Computed values

Formula, Functional, Remark, Result
hexagonal Hf (0001)/trigonal CaMg2Bi2 (0001), r2SCAN+rVV10, -, shortest interatomic distance across the interface 2.89 Å; potential step due to the interface dipole 1.49 eV
4H-SiC channel with a Lu0.5Sr0.5O0.91N0.23 dielectric, r2SCAN with hybrid band edges, a learned potential made the glass, hole barrier from 4H-SiC into Lu0.5Sr0.5O0.91N0.23 0.00 eV